NbTaLi2O6 (Pmm2, No. 25), +3.6% shear strain between [010] and [001]; DFT-PBE; E_strained − E_unstrained: 2.020 meV atom⁻¹; shear stress component: 1.403 GPa
GaAs, +1% uniaxial strain along [110]; DFT-PBE; E_strained − E_unstrained: 0.719 meV atom⁻¹; applied uniaxial stress (σ > 0 for tension): 0.986 GPa